Simulation summary

ordered Hf$_{0.5}$Zr$_{0.5}$W$_2$(311) surface (#216)
functional: r2SCAN
remark: on the second side of (311), next to W
r²SCAN barrier height ΔE‡ for dissociating adsorbed H$_2$: 0.00 eV
r2SCAN saddle-point energy for H$_2$ dissociation: -0.63 eV